Q: What does optB88-vdW//r2SCAN+rVV10 give for the reaction O-H* + Hf(OiPr)4 → O-Hf(OiPr)3* + iPrOH (Hf(OiPr)4 = tetraisopropoxohafnium) at a full inhibitor layer of (dimethylamino)trimethylsilane (bound by SiMe3(NMe2) + H* → SiC3H9* + C2H7N; 2.8 per nm²) on amorphous SiO2 with 4.1 OH per nm² (1.45 nm² cell) (remark: not checked against measurements; one patch of a glass that a learned potential made; the slab has a lower form)?
A: The ETS relative to the separated reactants is 0.15 eV, the transition-state energy relative to the adsorbed state is 1.33 eV, the shift of the transition-state energy by the inhibitor, inhibited less uninhibited surface, each at its best site is 1.75 eV, the ΔE_rxn (separated reactants → adsorbed products) is 0.02 eV and the reaction energy from the separated reactants to the separated products is 0.18 eV.

Q: What does r2SCAN+rVV10 give for the reaction [C4H7O]* + Ru(PhEt)(Et-chd) → [C4H7O]Ru(PhEt)* + Et-chd (Ru(PhEt)(Et-chd) = (1-ethyl-1,4-cyclohexadiene)(ethylbenzene)ruthenium) at a full inhibitor layer of butanal (bound by butanal → C4H7O* + ½ H2; 5.6 per nm²) on bare TiN(100) slab (1.78 nm² cell) (remark: not checked against measurements; from a constrained structure, not a true saddle)?
A: The ETS relative to the separated reactants is 4.48 eV.

Q: What does HSE06-D3(BJ)//r2SCAN+rVV10 give for the reaction Mo(C6H6)2 → Mo(C6H6)* + C6H6 on β-Si3N4(0001) with 6.0 OH and 6.0 NH per nm² (1.50 nm² cell) (remark: r2SCAN+rVV10 missed its lab check on barriers; a lower path may exist; a structure isn't fully relaxed; from a constrained structure, not a true saddle; the slab has a lower form)?
A: The ETS relative to the separated reactants is 2.11 eV.

Q: What does r2SCAN+rVV10 give for the reaction MoO2Cl2 → MoOCl2* + O* at a full inhibitor layer of N,N-dimethylaniline (bound by PhNMe2 → C8H10N* + ½ H2; 2.0 per nm²) on clean Mo(110) (1.54 nm² cell) (remark: not checked against measurements; an unconfirmed saddle)?
A: The ETS relative to the separated reactants is -2.61 eV, the transition-state energy relative to the adsorbed state is 0.61 eV and the shift of the transition-state energy by the inhibitor, inhibited less uninhibited surface, each at its best site is 2.55 eV.

Task: estimate the optB88-vdW//r2SCAN+rVV10 result for the reaction RuCp2 → C10H9Ru* + H* (by C-H scission; RuCp2 = bis(cyclopentadienyl)ruthenium) at a full inhibitor layer of bis(dimethylamino)dimethylsilane (bound by SiMe2(NMe2)2 → SiC6H17N2* + ½ H2; 1.9 per nm²), less one molecule per cell, on clean Ru(0001) (1.57 nm² cell) (remark: not checked against measurements; the top may be a constrained point on the way into the layer).
Answer: ETS relative to the separated reactants -0.46 eV and shift of the transition-state energy by the inhibitor, inhibited less uninhibited surface, each at its best site 1.10 eV

Q: What does rev-vdW-DF2//r2SCAN+rVV10 give for the reaction Mo(CO)6 → Mo(CO)5* + CO* at a full inhibitor layer of octylphosphonic acid (bound by OctPO3H2 → PC8H18O3* + ½ H2; 5.4 per nm²), less one molecule per cell, on bare W(110) (1.48 nm² cell) (remark: not checked against measurements; the inhibitors move aside, over an unknown barrier; the reference layer relaxed to a lower form; the top may be a constrained point on the way into the layer)?
A: The ETS relative to the separated reactants is 3.90 eV and the shift of the transition-state energy by the inhibitor, inhibited less uninhibited surface, each at its best site is 8.74 eV.

Task: estimate the ωB97M-V//r2SCAN+rVV10 result for the reaction O-H* + HfCp(NMe2)3 → O-Hf(C5H5)(NMe2)2* + HNMe2 (HfCp(NMe2)3 = (cyclopentadienyl)tris(dimethylamido)hafnium) at a full inhibitor layer of trimethoxy(propyl)silane (bound by Si(nPr)(OMe)3 + H* → SiC5H13O2* + CH4O; 2.5 per nm²) on a-HfO₂ slab with 6.7 surface OH per nm² (1.19 nm² cell) (remark: not checked against measurements; from a constrained structure, not a true saddle; one patch of a glass that a learned potential made).
Answer: ETS relative to the separated reactants 3.22 eV, transition-state energy relative to the adsorbed state 4.04 eV and shift of the transition-state energy by the inhibitor, inhibited less uninhibited surface, each at its best site 5.03 eV

Q: What does optB88-vdW//r2SCAN+rVV10 give for the reaction Hf(NMe2)4 → C8H23HfN4* + H* (by C-H scission; Hf(NMe2)4 = tetrakis(dimethylamido)hafnium) at a full inhibitor layer of 3-hexyne (bound by hexyne → C6H9* + ½ H2; 3.0 per nm²) on clean Pt(111) (1.67 nm² cell) (remark: not checked against measurements)?
A: The ETS relative to the separated reactants is 0.53 eV, the transition-state energy relative to the adsorbed state is 1.49 eV and the shift of the transition-state energy by the inhibitor, inhibited less uninhibited surface, each at its best site is 3.44 eV.

Q: What does r2SCAN on r2SCAN+rVV10 geometries give for the reaction Si-C + NH3 → Si-NH2 + H-C of one molecule with one Si-C bond in hydrogen-free silicon oxycarbide glass with 9 atomic percent carbon (simulated as Si₄₂C₁₀O₆₄) (lowest found in a search over such bonds) (remark: barely checked against measurements; the glass is a bond-switching model; probably about 0.2 eV too low, to judge by coupled cluster on molecules)?
A: The energy of the transition state with respect to the separated reactants (free molecule and glass) is 0.45 eV.

Task: estimate the rev-vdW-DF2 on r2SCAN+rVV10 geometries result for the reaction Si-OH + NH3 → Si-NH2 + H2O of one molecule with one Si-OH bond in Si₃₆O₇₅H₆ model of amorphous SiO₂ with a 1:6 OH-to-Si ratio (at one 1.62 Å bond picked for a low product, with the attacked Si bonded to 4 O, and the leaving O to 1 H and 1 Si at an angle of 114° to the bond) (remark: barely checked against measurements; the glass is a bond-switching model; probably about 0.2 eV too low, to judge by coupled cluster on molecules; the highest of 2 saddles).
Answer: energy of the transition state with respect to the separated reactants (free molecule and glass) 1.11 eV

Task: estimate the rev-vdW-DF2//r2SCAN+rVV10 result for the etch step Cl(g) → Cl (on its neighbour Si), with the surface's Ge-Si (the named bond) parted (the first reaction of Cl• near the Ge-Si dimer bond of (*Si)2(*SiCl)GeCl; Ge in place of the reacting Si atom) on Si(100)-(2×1):Cl with one Cl on each dimer atom (1.18 nm² cell) (remark: r2SCAN+rVV10 missed its lab check on barriers; another bond may react more easily; its electronic state is in doubt; semilocal DFT tends to lower or remove radicals' barriers; the etchant has already bound at the start; the path was followed in a higher electronic state; the saddle may be that of another motion; without the halogen atom's spin-orbit coupling).
Answer: transition state energy with respect to the separated reactants -1.25 eV

Q: What does r2SCAN+rVV10 give for the reaction [C2H3O2]* + Mo(CO)6 → [C2H3O2]Mo(CO)5* + CO at a full inhibitor layer of acetic acid (bound by AcOH + OH* → C2H3O2* + H2O; 5.4 per nm²) on a-Al₂O₃ slab with 7.2 surface OH per nm² (1.11 nm² cell) (remark: not checked against measurements; one patch of a glass that a learned potential made; the reference layer relaxed to a lower form; the slab has a lower form)?
A: The ETS relative to the separated reactants is 0.72 eV, the transition-state energy relative to the adsorbed state is 1.29 eV, the ΔE_rxn (separated reactants → adsorbed products) is 0.16 eV and the reaction energy from the separated reactants to the separated products is 0.33 eV.

Task: estimate the PBE0-D3(BJ) on r2SCAN+rVV10 geometries result for the reaction Si-O + HF → Si-F + H-O of one molecule with one Si-O bond in F-doped silicon oxide (SiOF) with 7 at.% F (amorphous Si₃₆F₈O₆₈ model) (at one 1.63 Å bond picked for a low product, with the attacked Si bonded to 4 O, and the leaving O to 2 Si at an angle of 123° to the bond) (remark: barely checked against measurements; the glass is a bond-switching model; probably about 0.2 eV too low, to judge by coupled cluster on molecules).
Answer: energy of the transition state with respect to the separated reactants (free molecule and glass) 0.84 eV and barrier to reaction from the molecule's energetically most favourable state beside the bond 1.15 eV